First-principles data

Crystal, Symmetry, Theory, Result
monoclinic BiIr2SbSe2, "P2_1, no. 4", HSE06, density 11.89 g/cm³; mean distance to the nearest neighbour 2.567 Å; lattice constant a 6.247 Å; lattice constant b 6.246 Å; lattice constant c 6.251 Å; β of the conventional cell 90.72 °
orthorhombic Rh3Co2Ru3, "Pmm2, no. 25", r2SCAN, density 11.56 g/cm³; mean distance to the nearest neighbour 2.607 Å; lattice constant a 2.676 Å; lattice constant b 4.236 Å; lattice constant c 9.245 Å; mean distance from Rh to its 12 nearest neighbours 2.654 Å
HfZr3Nb2V2N8, P1, r2SCAN, density 8.002 g/cm³; mean distance to the nearest neighbour 2.125 Å; lattice constant a 5.402 Å; lattice constant b 6.278 Å; lattice constant c 6.372 Å; mean distance from Hf to its 6 nearest neighbours 2.209 Å
TaNbMoS5Se, P1, r²SCAN+D3(BJ), density 5.849 g/cm³; mean distance to the nearest neighbour 2.441 Å; lattice constant a 5.713 Å; lattice constant b 5.714 Å; lattice constant c 6.396 Å; mean distance from Ta to its 6 nearest neighbours 2.473 Å
Zn4TeSSe2, Pm, PBEsol, density 5.248 g/cm³; mean distance to the nearest neighbour 2.403 Å; lattice constant a 6.581 Å; lattice constant b 4.010 Å; lattice constant c 6.943 Å; β of the conventional cell 90.00 °
triclinic Cd6TeSe5, "P1, no. 1", PBEsol, density 6.430 g/cm³; mean distance to the nearest neighbour 2.666 Å; lattice constant a 4.280 Å; lattice constant b 7.345 Å; lattice constant c 10.70 Å; mean distance from Te to its 4 nearest neighbours 2.806 Å
orthorhombic Ti2SrBa2O7, "Cmmm, no. 65", HSE06, density 5.765 g/cm³; mean distance to the nearest neighbour 2.144 Å; lattice constant a 5.605 Å; lattice constant b 20.91 Å; lattice constant c 5.604 Å; mean distance from Sr to its 9 nearest neighbours 2.719 Å
orthorhombic ordered TiAuAl0.75In0.25, "Imm2, no. 44", r2SCAN, density 9.691 g/cm³; mean distance to the nearest neighbour 2.657 Å; lattice constant a 4.478 Å; lattice constant b 11.57 Å; lattice constant c 7.776 Å; mean distance from Al to its 11 nearest neighbours 2.834 Å
BaPbHfZrO6, Cm, HSE06, density 8.131 g/cm³; mean distance to the nearest neighbour 2.158 Å; lattice constant a 10.18 Å; lattice constant b 5.879 Å; lattice constant c 5.933 Å; β of the conventional cell 125.2 °
monoclinic AuCu3Co3Sc2, "Cm, no. 8", r2SCAN, density 8.656 g/cm³; mean distance to the nearest neighbour 2.499 Å; lattice constant a 8.317 Å; lattice constant b 4.711 Å; lattice constant c 7.593 Å; β of the conventional cell 122.5 °
monoclinic KCsNH5, "Cm, no. 8", PBEsol, density 2.295 g/cm³; mean distance to the nearest neighbour 1.692 Å; lattice constant a 9.576 Å; lattice constant b 4.117 Å; lattice constant c 7.312 Å; β of the conventional cell 106.5 °
orthorhombic Al4Ag3Cu2, "Fmm2, no. 42", r2SCAN, density 6.867 g/cm³; mean distance to the nearest neighbour 2.686 Å; lattice constant a 3.904 Å; lattice constant b 11.65 Å; lattice constant c 11.88 Å; mean distance from Cu to its 12 nearest neighbours 2.737 Å
YLuCu4O8, I-4, r2SCAN, density 7.154 g/cm³; mean distance to the nearest neighbour 1.944 Å; lattice constant a 5.607 Å; lattice constant c 9.540 Å; mean distance from Y to its 8 nearest neighbours 2.372 Å; mean distance from Lu to its 8 nearest neighbours 2.338 Å
hexagonal Zn4AgSc, "P6_3mc, no. 186", r2SCAN, density 7.276 g/cm³; mean distance to the nearest neighbour 2.649 Å; lattice constant a 5.070 Å; lattice constant c 8.496 Å; mean distance from Sc to its 16 nearest neighbours 3.029 Å; mean distance from Ag to its 16 nearest neighbours 3.033 Å
TaMnNi3Rh3, Amm2, r2SCAN, density 11.47 g/cm³; mean distance to the nearest neighbour 2.590 Å; lattice constant a 3.782 Å; lattice constant b 7.498 Å; lattice constant c 7.358 Å; mean distance from Rh to its 12 nearest neighbours 2.648 Å
Sc6GeTe5, C2/m, r2SCAN, density 5.444 g/cm³; mean distance to the nearest neighbour 2.773 Å; lattice constant a 7.155 Å; lattice constant b 12.40 Å; lattice constant c 7.151 Å; β of the conventional cell 109.5 °